DFT (PBEsol) gives lanthanum tungsten nitride (LaWN$_2$) in P4/mmm a C33 of 205.9 GPa, a C44 of 95.13 GPa, a Poisson's ratio ν$_H$ in the Hill approximation of 0.239, a longitudinal acoustic velocity (polycrystalline average) of 6.017 km/s, a v$_t$ (polycrystal) of 3.524 km/s and a θ$_D$^el of 482.6 K. RPA@r2SCAN gives NbRu in P4/mmm an enthalpy of formation of -0.21 eV/atom.